DFT results

| Crystal | System | Method | Remark | Result |
|---|---|---|---|---|
| HfCl₄ on the bare (111) surface of bixbyite In₂O₃ | coverage 0.56 per nm², intact | r²SCAN+rVV10 | partly dissociated, with a bond stretched by over 18%; at best metastable, as a reacted form is lower in r2SCAN+rVV10 | length of the shortest adsorbate-to-surface Cl-In bond 2.66 angstrom; length of the shortest adsorbate-to-surface Hf-O bond 1.96 angstrom; largest Hf-Cl bond length change, adsorbed minus free molecule 0.582 angstrom |
| adsorbed Si₂Cl₆ on bare amorphous InGaZnO₄ | coverage 0.86 per nm², intact | r²SCAN+rVV10 | one small patch, and a learned potential made the glass; at best metastable, as a reacted form is lower in r2SCAN+rVV10 | length of the shortest adsorbate-to-surface Cl-In bond 2.75 angstrom; length of the shortest adsorbate-to-surface Cl-Zn bond 2.41 angstrom; length of the shortest adsorbate-to-surface Si-O bond 1.68 angstrom; largest Si-Cl bond length change, adsorbed minus free molecule 0.159 angstrom; maximum change in Si–Si bond length upon adsorption 0.148 angstrom |